* (010) Ti3AuAl2 surface [Cmmm, no. 65], 17.6 Å thick film: PBEsol vacuum work function 4.19 eV
* CaGa4 [I4/mmm], (100) surface, 8.6 Å film: r²SCAN+D3(BJ)-ATM vacuum work function 4.04 eV